Q: What does harmonic transition-state theory on rev-vdW-DF2 give for the reaction RhCp(CO)2* → RhCp(CO)* + CO* on Rh(100) (remark: this method missed its lab check on barriers)?
A: The log10 of the reaction probability per gas-surface collision at 300 °C is 0.0.